Computed values

melt-quenched amorphous InGaZnO<sub>4</sub> (quench rate 3 K/ps), Zn atom (bonded to 4 O; 3.24 Å from the defect) at interstitial H (charge +1; as a hydroxyl; nearest metals Ga at 2.3 Å, Zn at 2.4 Å, Zn at 2.5 Å, Ga at 2.6 Å and Zn at 3.2 Å); HSE06 on r²SCAN geometries (remark: such values missed their lab check; a learned potential made the glass); nuclear quadrupole coupling constant C_Q of ⁶⁷Zn: 15.5 MHz
rutile TiO<sub>2</sub> with 1 Ti replaced by Ta and 1 O by N in a supercell of 16 formula units, space group Cm, lowest-energy configuration sampled, fully relaxed at zero pressure; r²SCAN+rVV10 (remark: not checked against measurements); average Ti–ligand bond length: 1.958 Å; d<sub>min</sub> of Ti bonds: 1.865 Å; ECoN(Ti): 5.9; maximum Ti displacement from the ideal position: 0.09 Å; average Ta–ligand bond length: 1.975 Å; d<sub>min</sub> of Ta bonds: 1.951 Å
one Sn atom on free-standing monolayer 1H-MoTe2 with O in place of one Te of the upper face; r²SCAN+rVV10 (remark: not checked against measurements; from below, a trap on the path costs more to leave; assumes that the spin changes freely); energy barrier for penetration through the sheet from above, measured from the landing site: 2.45 eV; permeation barrier through the sheet from the lower side, relative to the adsorption site where the atom lands: 2.01 eV
gas-phase reaction V(NtBu)(OiPr)3 → V(NtBu)H(OiPr)2 + Me2CO; PBE0-D3(BJ) (remark: not checked against measurements); ΔrH(298 K): 175.5 kJ mol⁻¹; entropy of reaction at 298 K and 1 bar: 203 J/(mol K)
product complex of the gas-phase reaction Zr(N(CH3)2)4 + HOSiH2OSiH2OH → Zr(OSiH2OSiH2OH)(N(CH3)2)3 + HN(CH3)2, singlet; path: proton relay through the neighboring OH; second reactant: a molecular model of a pair of neighbouring silanols; surface modeled: silica; ωB97X-D3(BJ); Zr-N bond length (bond that breaks during the reaction): 2.51 Å; zirconium-nitrogen bond order from Mayer analysis for the bond that the reaction breaks: 0.28; H-O bond length (bond that breaks during the reaction): 3.66 Å; hydrogen-oxygen bond order from Mayer analysis for the bond that the reaction breaks: 0.00; Zr-O bond distance (bond that forms during the reaction): 2.04 Å; Mayer bond order (MBO) of the Zr–O bond created during the reaction: 0.74
Pt, interstitial N diffusion, path: the lowest for long-range travel; DFT-PBEsol; activation energy for migration: 1.78 eV
monolayer HfSe2 on a polar monolayer of α-In2Se3-type Ga2Se3, 1×1 on 1×1 cells, the polar layer strained to fit, the polar layer's dipole away from HfSe2, which lies on its sixfold side; optB86b-vdW (remark: not checked against measurements); interlayer cohesive energy: 22.06 meV/Å^2; vertical distance between the nearest atomic planes of adjacent layers: 3.060 Å
rutile SnO<sub>2</sub> (space group P4<sub>2</sub>/mnm, No. 136), (V<sub>Sn</sub>–Sb<sub>Sn</sub>) defect complex, charge -3, atom: Sb with 6 O at 1.89 to 2.07 Å, part of the defect; PBEsol ΔSCF on r²SCAN geometries (remark: such values missed their lab check, which had only other elements); Sb 3d BE shift referenced to the antimony-on-tin defect with charge +1: -1.82 eV
amorphous La2Si2O7, reaction Si-O + H2O → Si-OH + H-O of one molecule with one Si-O bond, at one 1.59 Å bond picked as typical, with the attacked Si bonded to 4 O, and the leaving O to 1 Si and 2 La at angles of 95° and 119° to the bond; r²SCAN+rVV10 (remark: a learned potential made the glass; other bonds change too; the attacked bond doesn't fully break); zero-point energy correction to the transition-state energy relative to the free gas and the empty glass: 0.03 eV; zero-point contribution to the energy of reaction (referenced to the isolated molecule and pristine glass): 0.12 eV
heavily Hf-doped In<sub>2</sub>O<sub>3</sub> (Ia-3) with 3.12% substitution on the In sublattice (9.5×10²⁰ cm⁻³), dopants: neutral and periodic, site neighbors: 6 O, lattice: undoped r2SCAN, site symmetry: 2, SOC: off; DFT-r2SCAN (remark: not checked against measurements; another form is close in energy, and other methods may prefer it); rigid-band E<sub>F</sub> − E<sub>CBM</sub> of the pure host at equal electron concentration: 1.207 eV; N(E<sub>F</sub>) of the undoped host with rigid bands filled to the same electron concentration: 1.6e+21 per eV per cm³
CH<sub>2</sub>N(CH)CHC(ads) → CH<sub>2</sub>N(C)CHC(ads) + H(ads) on Ni-terminated δ-Ni<sub>2</sub>Si(100) (axes b < a < c); optB88-vdW//rev-vdW-DF2 (remark: the same calculation in rev-vdW-DF2 missed its lab check); activation energy from the adsorbed reactant: 0.78 eV
ordered Hf<sub>0.5</sub>Zr<sub>0.5</sub>O<sub>2</sub> (space group Pc, No. 7), Ti<sub>Hf</sub> center, chemically ordered alloy, most stable configuration at every charge state; DFT-HSE06 (remark: not checked against measurements); relaxation volume in charge state -2 with the Fermi level at the valence band maximum: 3.8 Å3; Ω<sub>rel</sub> for q = -2 with E<sub>F</sub> at the conduction-band minimum: 0.3 Å3
amorphous In-Ga-Zn-O (In:Ga:Zn = 1:3:6), Ga atom (neighbours O at 1.84, 1.90 and 1.91 Å; H at 1.56 Å; nearest metal Zn at 2.91 Å; 1.56 Å from the defect) at an O vacancy holding one H (charge +1; as H on metal; the missing O was bonded to 1 In, 1 Ga and 1 Zn; nearest metals Ga at 2.0 Å, Zn at 2.3 Å, In at 2.7 Å, Zn at 3.3 Å and Zn at 3.5 Å); DFT-r2SCAN (remark: such values missed their lab check; a learned potential made the glass; includes a lasting rearrangement of the glass); ⁷¹Ga C_Q: -28.3 MHz; electric field gradient asymmetry parameter: 0.77
amorphous In-Ga-Zn-O (In:Ga:Zn = 2:1:3), O atom (neighbours Zn at 1.85 Å (which has 3 O), Zn at 1.99 Å (4 O), In at 2.25 Å (6 O); 3.67 Å from the defect) at interstitial H (charge -1; as H on metal; nearest metals In at 1.8 Å, In at 2.5 Å, In at 2.9 Å, In at 3.2 Å and Zn at 3.3 Å); DFT-r2SCAN (remark: such values missed their lab check; a learned potential made the glass; usually not the lowest form at this charge); nuclear quadrupole coupling constant C_Q of ¹⁷O: 5.33 MHz; electric field gradient asymmetry parameter: 0.27
barium-doped HfO<sub>2</sub> in the polar Pca2_1 phase, Ba on 3.12% of cation sites with compensating V_O on 1.56% of O sites, (001) layer under equibiaxial strain of -2%, one Hf<sub>31</sub>BaO<sub>63</sub> special quasi-random cell, domain-wall-free switching with interchange of spacer and polar sublayers; DFT-r2SCAN (remark: the same calculation in r2SCAN+rVV10 missed its lab check; real films switch at far lower fields); E<sub>c</sub>,int from the path's maximum slope, forward direction: 17.5 MV/cm; ideal coercive field from the steepest point of the switching energy profile, backward: 15.2 MV/cm
cubic diamond (C), Sc<sub>C</sub> center, global-minimum configuration found for each charge state; DD-r²SCAN (remark: the spin is unsure); relaxation volume in charge state +1 with the Fermi level at the valence band maximum: 12.9 Å3; Ω<sub>rel</sub> for q = +1 with E<sub>F</sub> at the conduction-band minimum: 13.8 Å3; minimum dE_f/dε over defect orientations for biaxial tensile strain in the (001) plane, q = +1, E<sub>F</sub> at the VBM: -707 meV/%; (dE_f/dε_∥)_max over orientations, (001) biaxial strain, tension positive, q = +1, E<sub>F</sub> = E<sub>VBM</sub>: -657 meV/%; strain derivative of the defect formation energy for uniaxial stress along [110] (tensile strain positive), charge state +1, E<sub>F</sub> at the VBM, minimum over defect orientations: -476 meV/%; upper limit over orientations of the formation energy vs. tensile strain slope, uniaxial stress along [110], charge +1, Fermi energy at the valence band edge: -225 meV/%
reaction GeF<sub>3</sub>(OH)(g) + e⁻ → GeF<sub>3</sub>⁺(g) + OH(g) + 2e⁻; ωB97M-V//ωB97X-D3(BJ) (remark: not checked against measurements); thermodynamic energy threshold E<sub>thr</sub> at 0 K: 14.46 eV
Be–Ag pair (neutral atoms, isolated), head-on approach along the lowest potential curve found, at the stated c.m. energy; scalar-relativistic LDA (remark: not checked against measurements); distance of closest approach at 1 eV: 1.536 Å; distance of closest approach at 3 eV: 1.427 Å; distance of closest approach at 10 eV: 1.228 Å; distance of closest approach at 30 eV: 1.010 Å; distance of closest approach at 100 eV: 0.772 Å; distance of closest approach at 300 eV: 0.556 Å
the reaction HCO* → CO* + H* on Ni/Si-terminated NiSi(111); rev-vdW-DF2 (remark: a much lower path may exist); length of the breaking C-H bond in the transition state: 1.49 Å; modulus of the imaginary harmonic frequency of the transition structure on a rigid slab: 716 cm^-1; q<sub>ads</sub>(TS), net Bader charge: -0.91 e; zero-point vibrational energy correction to the forward reaction barrier: -0.18 eV
amorphous In2O3, In atom (bonded to 4 O; 2.77 Å from the defect) at an O vacancy (charge +2; the missing O was bonded to 3 In; nearest metals In at 2.4 Å, In at 2.6 Å, In at 2.8 Å, In at 3.8 Å and In at 3.9 Å); DFT-r2SCAN (remark: such values missed their lab check, which had only other elements; a learned potential made the glass); nuclear quadrupole interaction constant C_Q(¹¹⁵In): 409 MHz; electric field gradient asymmetry parameter: 0.54
one Co atom on free-standing pristine monolayer 1H-WSe2, at 6% biaxial tension, where it lands; r²SCAN+rVV10 (remark: this method missed its lab check); normal distance to the central plane of the 2D layer: 2.59 Å
In-Zn-O in the amorphous phase (In:Zn at. ratio 1:1), O atom (bonded to 4 Zn; 3.79 Å from the defect) at interstitial H (charge -1; as a hydroxyl; nearest metals In at 2.3 Å, In at 2.7 Å, Zn at 2.8 Å, In at 2.8 Å and Zn at 3.0 Å); HSE06 on r²SCAN geometries (remark: such values missed their lab check; a learned potential made the glass; it may ionize in a larger cell; metals trap two of the electrons, and in HSE06 such forms are almost never as stable as charge +1; includes a lasting rearrangement of the glass); nuclear quadrupole coupling constant C_Q of ¹⁷O: 1.94 MHz
ordered Ga<sub>0.125</sub>Al<sub>0.875</sub>N (space group Cm, No. 8), B<sub>i</sub> center, ordered alloy, chemical potentials referenced to the elemental phases; DFT-HSE06 (remark: a lower state may be missing; not checked against measurements); formation energy at the VBM for charge state -1: 10.06 eV
peroxide-type STH defect (q = +2) in a-InGaZnO (In/Ga/Zn = 5/1/6), on atoms within a few Å of an O site at the VBM, initial O–Zn bond lengths 1.87, 1.87 and 1.93 Å, E<sub>F</sub> at the CBM, relative to the pristine film; DFT-r2SCAN (remark: a learned potential made the glass; not checked against measurements, and a related check on crystals missed; one site in one model; the holes would rather be in the valence band); formation energy in charge state +2: 2.50 eV
the aqueous equilibrium [Ni(H2O)6]²⁺ + C4H5NO4²⁻ ⇌ [Ni(C4H5NO4)(H2O)3] + 3 H2O, ligand, in any protonation state: iminodiacetate; LC-ωPBE-D3(BJ)/SMD//B3LYP-D4 with no outer waters (remark: the same calculation in ωB97M-V/SMD missed its lab check; the method's mean absolute error on like measurements is 8.8 log units); decadic logarithm of the complexation constant at 25 °C: 24.7
SrAu<sub>2</sub>Sn<sub>2</sub> (space group P4/nmm, No. 129), r2SCAN-optimized geometry; LAK + Boltzmann transport with a constant mean free path (remark: the same calculation in r2SCAN missed its lab check); apparent carrier concentration from the magnitude of the mean Hall coefficient at 295 K: 2.23 ×10²² cm⁻³; carrier Hall mobility normalised to a mean free path of 1 nm at 295 K: 1.79 cm² V⁻¹ s⁻¹
amorphous SiO<sub>2</sub> with 4.1×10¹⁴ OH/cm², reaction O-H* + HfCp2Me2 → O-Hf(C5H5)2Me* + CH4 (HfCp2Me2 = bis(cyclopentadienyl)dimethylhafnium) at a full inhibitor layer of (dimethylamino)trimethylsilane (bound by SiMe3(NMe2) + H* → SiC3H9* + C2H7N; 2.8 per nm²), less one molecule per cell,, lateral cell area 1.45 nm², under 10 Pa of gas; transition-state theory on optB88-vdW//r²SCAN+rVV10 (remark: not checked against measurements; one patch of a glass that a learned potential made; the slab has a lower form; with estimated vibrations); log10 of the net rate per site in s⁻¹ at 150 °C, ignoring competing reactions: -3.4; log10 of the net rate per site in s⁻¹ at 250 °C, ignoring competing reactions: -3.2; log10 of the net rate per site in s⁻¹ at 350 °C, ignoring competing reactions: -3.1
SrAg (space group Pnma, No. 62), r2SCAN-optimized geometry with lattice parameters b < c < a; r²SCAN with spin–orbit coupling + Boltzmann transport with a constant mean free path (remark: the same calculation in r2SCAN missed its lab check); apparent carrier concentration from the magnitude of the mean Hall coefficient at 295 K: 9.20 ×10²² cm⁻³; carrier Hall mobility normalised to a mean free path of 1 nm at 295 K: 0.306 cm² V⁻¹ s⁻¹
gas-phase reaction P(SiH3)3 → P(SiH3)2 + SiH3; r²SCAN-D4//PBE0-D3(BJ); BDE_298: 289.5 kJ mol⁻¹
Ge, (O<sub>i</sub>–O<sub>i</sub>) defect complex, defect charge 0, lattice constants taken from experiment; DFT-r2SCAN (remark: such values missed their lab check; one k-point can split like atoms by about 0.3 eV); initial-state Ge 2p BE shift vs. the perfect crystal (avg. of 2 atoms, 4.1 Å from defect center): 0.04 eV; initial-state Ge 2p BE shift vs. the perfect crystal (avg. of 2 atoms, 4.2 Å from defect center): -0.13 eV; initial-state Ge 2p BE shift vs. the perfect crystal (avg. of 2 atoms, 4.4 Å from defect center): 0.01 eV; defect-induced change in the 2p binding energy of one germanium atom 5.7 Å from the center of the defect (initial-state model, relative to the perfect crystal): -0.23 eV
hexagonal wurtzite GaN having Zn on 12.5% of its cation sites and compensating vacancies on 4.17% of its N sites, cell and ions relaxed to zero stress, single Ga<sub>42</sub>Zn<sub>6</sub>N<sub>46</sub> SQS cell; DFT-PBEsol (remark: the same calculation in r2SCAN+rVV10 missed its lab check); in-plane optical dielectric constant (perpendicular to c): 6.38; electronic contribution-only relative permittivity ε<sub>∞</sub>,33, 3 ∥ c: 6.55
centrosymmetric orthorhombic (Pbcn) HfO<sub>2</sub> with Gd dopants on 6.25% and Ta dopants on 6.25% of the metal sites, cell and ions relaxed to zero stress, single Hf<sub>28</sub>Gd<sub>2</sub>Ta<sub>2</sub>O<sub>64</sub> SQS cell; DFT-PBEsol (remark: not checked against measurements); min(a<sub>pc</sub>, b<sub>pc</sub>, c<sub>pc</sub>): 4.931 Å; intermediate pseudocubic lattice parameter: 5.205 Å; long-axis lattice parameter of the pseudocubic cell: 5.716 Å